Simulation summary

* short-circuited TaN(111)/Hf<sub>0.5</sub>Zr<sub>0.5</sub>O<sub>2</sub>(001)/TaN(111) capacitor with a polar Pca2_1 film and Ta-terminated electrodes, 8 cation planes thick, ordered alloy, rock-salt TaN strained to fit the film, abrupt single-domain model, polarization counted from cubic fluorite, polarized from bottom to top, with one O moved from the film's outermost layer into the electrode at the top interface, one per 79 Å², neutral cell, planes counted from the interface that the polarization points away from: r²SCAN+rVV10 (remark: not checked against measurements; an electrode reconstructed; the defect may be spread over several sites) defect-induced band shift relative to the Fermi level in cation plane 7 -0.26 eV, defect-induced band shift relative to the Fermi level in cation plane 8 -0.21 eV
* MoSi<sub>2</sub>(110)/wz-AlN(0001)/MoSi<sub>2</sub>(110) stack in short circuit, 8 cation planes thick, tetragonal MoSi2 strained to fit the film, abrupt single-domain model, polarized from bottom to top, with one N vacancy in the outermost layer at the top interface, one per 75 Å², neutral cell, planes counted from the interface that the polarization points away from: r²SCAN+rVV10 (remark: not checked against measurements; an electrode reconstructed) defect-induced band shift relative to the Fermi level in cation plane 7 0.13 eV, defect-induced band shift relative to the Fermi level in cation plane 8 0.04 eV
* short-circuited RuO<sub>2</sub>(100)/ZrO<sub>2</sub>(001)/RuO<sub>2</sub>(100) capacitor with a polar Pca2_1 film and O-terminated electrodes, 8 cation planes thick, rutile RuO2 strained to fit the film, abrupt single-domain model, polarization counted from cubic fluorite, polarized from bottom to top, with one O moved from the film's outermost layer into the electrode at the bottom interface, one per 80 Å², neutral cell, planes counted from the interface that the polarization points away from: r²SCAN+rVV10 (remark: not checked against measurements; an electrode reconstructed; the film's middle turned into the tetragonal phase) defect-induced band shift relative to the Fermi level in cation plane 7 -0.43 eV, defect-induced band shift relative to the Fermi level in cation plane 8 -0.25 eV
* shorted FeCAP made of (001)-oriented Pca21 Hf<sub>0.5</sub>Zr<sub>0.5</sub>O<sub>2</sub> and W(110) electrodes, 8 cation planes thick, ordered alloy, bcc W strained to fit the film, abrupt single-domain model, polarization counted from cubic fluorite, polarized from bottom to top, with one added O atom between cation planes 4 and 5 from the bottom, one per 79 Å², neutral cell, planes counted from the interface that the polarization points away from: r²SCAN+rVV10 (remark: not checked against measurements) defect-induced band shift relative to the Fermi level in cation plane 7 0.00 eV, defect-induced band shift relative to the Fermi level in cation plane 8 0.00 eV